Crystal & System & Method & Remark & Free-surface segregation energy from a substitutional site in bulk NiSi2 (negative if bound) (solute on the NiSi2 fracture surface) [eV] \\
\hline
Cu replacing Si at the NiSi2(111)/TiN(111) coincidence interface (Si-terminated NiSi2, N-terminated TiN) & A = 0.88 nm² per solute, coincidence lattice of 7:12 surface meshes, azimuthal rotation 10.9°, TiN strained by -2.8% and -2.8% & DFT (r2SCAN) & not checked against measurements; an idealized interface, with no sites tried inside the TiN; the conductor would break within itself first; the fracture surfaces are metastable & 0.18 \\